W (tungsten) (space group Im-3m, cubic), (211) facet, without surface reconstruction; r2SCAN+rVV10 on rescaled PBEsol geometries (remark: not checked against measurements); surface formation energy 4.09 J/m² [lab value: W (Im-3m): mean surface energy = 2.9 J/m²]
individual O atom on the (111) surface of Au; r2SCAN+rVV10 (remark: not checked against measurements); Eb of the adatom relative to the free atom (negative = bound) -3.097 eV
baddeleyite (zirconia), point defect N_O, O sublattice position coordinated by 3 Zr atoms, mean separation 2.09 Å, total spin magnetization 1 μB (charge state 0), 0 μB (charge state -1), metastable state of the -1 defect; r2SCAN (remark: one charge is never the lowest (negative U); this method missed its lab check); (1−/0) level relative to the valence band maximum 1.33 eV; (1−/0) level's depth below the conduction band minimum 2.82 eV
amorphous GaZnO_x (Ga/Zn = 5/1), O atom (bonded to 2 Ga and 1 Zn at 1.85 to 2.05 Å), defect-free, melt-quenched sample 6; LAK on r2SCAN geometries (remark: such values missed their lab check; a learned potential made the glass); NQCC C_Q for ¹⁷O 4.86 MHz
Si(111), with one OH on each top Si atom, ordered monolayer of the aminosilane C22H49NSi (O-H* + R-SiMe2(NMe2) → O-SiMe2R* + HNMe2, R = octadecyl), coverage 3.13 molecules nm⁻², 2 per surface cell; rev-vdW-DF2 (remark: this kind of calculation missed its lab check; such tilts were far too large); average tail tilt angle from the surface normal 56 deg
adsorbed Al(CH3)3 on Rh(111) bearing 1.3 preadsorbed 1,1,1,5,5,5-hexafluoroacetylacetonate (hfac) groups per nm², 1.57 nm² cell, hfac: hexafluoroacetylacetonate; optB88-vdW//rev-vdW-DF2 (remark: the same calculation in rev-vdW-DF2 missed its lab check on clean surfaces; an adsorbed state may be short-lived); adsorption energy ΔE_ads (exothermic negative) -2.38 eV
Ta2AlC (space group P63/mmc), Mn on C's site; PBEsol on r2SCAN geometries (remark: not checked against measurements); Mn impurity formation energy, referenced to bulk Mn and diamond 5.75 eV
the reaction Ni(dmap)2* → Ni(dmap)* + dmap* on Ni/Si-terminated NiSi(111), dmap: 1-dimethylamino-2-propoxide; harmonic transition-state theory on optB88-vdW//rev-vdW-DF2 (remark: the same calculation in rev-vdW-DF2 missed its lab check on barriers); base-10 logarithm of the forward reaction rate constant in s⁻¹ at 200 °C 10.0; base-10 logarithm of the forward reaction rate constant in s⁻¹ at 300 °C 10.5; base-10 logarithm of the forward reaction rate constant in s⁻¹ at 400 °C 10.8; log10 of the backward rate constant in site⁻¹ s⁻¹ at 300 °C and unit coverages 2.8
aqueous-phase HF2⁻ attack cleaving the Nb–N linkage of the NbO(OH)2-NHNbO(OH)2 cluster representing an oxidized niobium nitride surface, pathway with the entering group first bound to the metal, at 1 M etchant with 3 more explicit waters; ωB97M-V/C-PCM//B3LYP-D4 (remark: this method missed its lab check; the change with temperature is unreliable; the vibrations don't confirm a saddle; the metal has fewer neighbors than in many solids, so may react far more easily than its film; the metal may hold too few waters; ωB97M-V's barriers on metals are below measured ones; forms with a further bridge, which can be much lower, were left out); log10 of the Eyring rate constant per bond (s⁻¹) at 80 °C and 1 M etchant 7.6
amorphous GaZnO_x (Ga/Zn = 1/1), O atom (bonded to 2 Ga and 2 Zn; 2.14 Å from the defect) at interstitial H (charge +1; as a hydroxyl; nearest metals Zn at 2.4 Å, Zn at 2.4 Å, Zn at 2.4 Å, Zn at 2.7 Å and Ga at 2.7 Å); r2SCAN (remark: such values missed their lab check; a learned potential made the glass); NQCC C_Q for ¹⁷O -3.58 MHz; EFG asymmetry parameter η 0.81
CoSi2 (cobalt disilicide) (space group Fm-3m, cubic), freestanding (100) thin film (t = 1.24 nm), 9-atomic-layer slab, Si termination on both surfaces, ordered O overlayer adsorbed on the upper one at a coverage of 7.1 atoms/nm², 300 K, current ∥ [011]; PBEsol on rescaled r2SCAN geometries (remark: not checked against measurements); ballistic Landauer conductance per unit width at μ − EF = -0.2 eV 9.85 G₀/nm; ballistic Landauer conductance per unit width at μ − EF = -0.1 eV 9.62 G₀/nm; ballistic Landauer conductance per unit width at μ − EF = +0.1 eV 9.38 G₀/nm; ballistic Landauer conductance per unit width at μ − EF = +0.2 eV 8.54 G₀/nm
amorphous In-Ga-Zn-O (In:Ga:Zn = 1:3:2), Ga atom (with a share of the trapped electrons; neighbours O at 1.81, 1.93 and 1.99 Å; nearest metal Ga at 2.66 Å; 1.48 Å from the defect) at an O vacancy (charge 0; the missing O was bonded to 2 Ga and 1 Zn; nearest metals Ga at 1.5 Å, Ga at 1.5 Å, Zn at 2.0 Å, Ga at 2.9 Å and Zn at 3.5 Å); HSE06 on r2SCAN geometries (remark: such values missed their lab check; a learned potential made the glass); C_Q(⁷¹Ga) -25.1 MHz; EFG asymmetry parameter η 0.65